{"compound": "dissociation of adsorbed Ir(CH2CHCH2)(CO)3 into adsorbed Ir(CH2CCH2)(CO)3 and H on CO-precovered Ir(211) (7.7 CO per nm²)", "system": "1.82 nm² cell", "method": "harmonic transition-state theory on r2SCAN+rVV10//rev-vdW-DF2", "remark": "the same calculation in rev-vdW-DF2 missed its lab check on clean surfaces' barriers; may be too fast, as any rise to the separated fragments isn't counted", "log10 of the reaction probability per collision from the gas (300 °C, if the layer doesn't block it)": 0.0}
{"compound": "ZB GaAs", "system": "boron–arsenic defect pair (BGa–AsGa), in its lowest form at each charge", "method": "r2SCAN", "relaxation volume (charge +1, Fermi level at the valence band top) [Å³]": -12.8, "relaxation volume (charge +1, Fermi level at the conduction band bottom) [Å³]": 5.0, "slope of the formation energy with tensile biaxial strain in the (001) plane (charge +1, Fermi level at the valence band top, minimum over orientations) [meV/%]": 47, "slope of the formation energy with tensile biaxial strain in the (001) plane (charge +1, Fermi level at the valence band top, maximum over orientations) [meV/%]": 76, "slope of the formation energy with tensile strain under uniaxial stress along [110] (charge +1, Fermi level at the valence band top, minimum over orientations) [meV/%]": -8, "slope of the formation energy with tensile strain under uniaxial stress along [110] (charge +1, Fermi level at the valence band top, maximum over orientations) [meV/%]": 53}
{"compound": "amorphous multicomponent oxide with In, Ga and Zn cations in a mole ratio of 2:1:3", "system": "O atom (bonded to 2 In and 2 Zn; 3.18 Å from the defect) at an O vacancy holding one H (charge -1; as H on metal; the missing O was bonded to 1 Ga and 3 Zn; nearest metals Ga at 1.8 Å, Zn at 1.9 Å, Zn at 2.5 Å, Zn at 2.9 Å and Zn at 3.3 Å)", "method": "r2SCAN", "remark": "not checked against measurements; a learned potential made the glass; it may ionize in a larger cell; metals trap two of the electrons, and in HSE06 such forms are almost never as stable as charge +1; without the cell's charged background, about 0.2 eV higher per unit of positive charge; with the core hole its sign may differ", "initial-state O 1s binding-energy shift (relative to its element's mean in the defect-free film) [eV]": 0.22, "initial-state O 1s binding-energy shift (relative to the same atom without the defect) [eV]": 0.13}
{"compound": "Ni2Si", "space_group": "Pnma, orthorhombic", "system": "helium interstitial (He_i), most stable site, He next to 2 Ni, host Ni displaced off the lattice sites, He taken from He gas", "method": "r2SCAN", "remark": "not checked against measurements", "solution energy (without zero-point energy) [eV]": 4.77, "solution energy (with zero-point energy) [eV]": 4.90}
{"compound": "m-ZrO2", "system": "hafnium–germanium defect pair (HfZr–GeZr), charge -2", "method": "r2SCAN", "Bader charge of O (one atom 3.5 Å from the defect's centre) [e]": -1.33, "Bader charge of Zr (one atom 3.7 Å from the defect's centre) [e]": 2.65, "Bader charge of O (one atom 3.7 Å from the defect's centre) [e]": -1.37, "Bader charge of O (one atom 3.8 Å from the defect's centre) [e]": -1.31, "Bader charge of Zr (one atom 4.2 Å from the defect's centre) [e]": 2.67, "Bader charge of O (one atom 4.2 Å from the defect's centre) [e]": -1.32}
{"compound": "Ti substituting for Al in amorphous Al2O3 sandwiched between Ru(0001) electrodes", "system": "2.3 Å from the electrode's outer plane at interface 1, at a site bonded to 3 O + 2 Ru, 10.5×10¹³ per cm²", "method": "HSE06", "remark": "one site in one model; run without spin", "number of Bader electrons that the electrode gains from the defect": 0.13, "Bader charge of the Ti atom [e]": 1.95}
{"compound": "p(2×2)-reconstructed clean Si(100) with buckled dimers", "system": "one impact of a neutral 25 eV Br atom, incident along the normal, aimed at a point 0.1 Å from the highest Si atom, on a line that passes 0.10 Å from Si at the top and 1.82 Å from Si 1.4 Å below the top, slab at 0 K, depths below the host's highest atom, negative above it", "method": "r2SCAN molecular dynamics", "remark": "one trajectory, not a mean", "kinetic energy of the projectile (at 1.1 fs) [eV]": 25.60, "kinetic energy of the projectile (at 9.1 fs) [eV]": 26.09, "kinetic energy of the projectile (at 17 fs) [eV]": 27.15, "kinetic energy of the projectile (at 24.7 fs) [eV]": 27.67, "kinetic energy of the projectile (at 33 fs) [eV]": 15.36, "kinetic energy of the projectile (at 48 fs) [eV]": 5.14}
{"compound": "Mn at the Σ11 (113)[1-10] symmetric tilt grain boundary in bcc Mo", "system": "substituting for Mo, 1.01 solute atoms per nm²", "method": "r2SCAN", "remark": "the functionals differ on the solute's moment", "magnetic moment of the Mn solute [μB]": 2.44}
{"compound": "diamond-cubic Ge", "space_group": "Fd-3m", "system": "Bi on Ge's site next to a vacancy of Ge, at the measured lattice, charge 0, spin 1/2, about Cs symmetry, nucleus: Ge with 3 Ge at 2.46 to 2.49 Å, 3.59 Å from the atom with the most spin", "method": "HSE06", "remark": "probably depends on the cell's size; sensitive to the k-mesh", "net spin on the atom (in its Voronoi cell) [electrons]": -0.034, "net s spin on the atom (in its PAW sphere) [electrons]": -0.003, "net p spin on the atom (in its PAW sphere) [electrons]": -0.019, "net d spin on the atom (in its PAW sphere) [electrons]": 0.002}
{"compound": "HF-assisted H2O2 oxidation of the Si-Si bond of the Si model cluster Si(SiH3)3-SiH3 in aqueous solution", "system": "3 further explicit waters, etchant at 1 mol/L, its parts already together, multistep oxidation", "method": "ωB97M-V/SMD//B3LYP-D4", "remark": "this method missed its lab check", "Gibbs energy of the reactant complex relative to the separated reactants (25 °C) [kJ/mol]": 28.8, "Gibbs energy of the first transition state relative to the separated reactants (Si-F forms and 2 H transfers, 25 °C) [kJ/mol]": 76.3, "Gibbs energy of the first intermediate relative to the separated reactants (with the bond whole, 25 °C) [kJ/mol]": 74.1, "Gibbs energy of the second transition state relative to the separated reactants (Si-Si breaks, 25 °C) [kJ/mol]": 79.0, "Gibbs energy of the second intermediate relative to the separated reactants (with the bond broken and nothing in its place, 25 °C) [kJ/mol]": 72.3, "Gibbs energy of the third transition state relative to the separated reactants (Si-O forms, O-O breaks and H transfer, 25 °C) [kJ/mol]": 117.3}
{"compound": "hydroxylated rutile SnO2(110) with 4.7 on-top OH and 4.7 bridging OH per square nanometre", "system": "reaction O-H* + O-SnBr3* → (O)2SnBr2* + HBr (later ligand exchange; following O-H* + SnBr4 → O-SnBr3* + HBr; the grafted Sn is bonded to one O and one OH of the surface), 1.29 nm² cell", "method": "rev-vdW-DF2//r2SCAN+rVV10", "remark": "not checked against measurements; sensitive to the slab's thickness", "reaction energy (to the separated products) [eV]": 1.24, "reaction energy (to the adsorbed products, before desorption) [eV]": 0.99, "desorption energy of the gaseous product [eV]": 0.25}
{"compound": "hydroxylated α-Al2O3(0001), with 15.3 bridging OH per nm²", "system": "ordered monolayer of the aminosilane C15H35NOSi (O-H* + R-SiMe2(NMe2) → O-SiMe2R* + HNMe2, R = 11-hydroxyundecyl), 3.41 molecules per nm², 2 per cell", "method": "optB88-vdW on rev-vdW-DF2 geometries", "remark": "not checked against measurements", "reaction energy per molecule (from the uncoated surface and the gas, negative if favourable) [eV]": -0.72}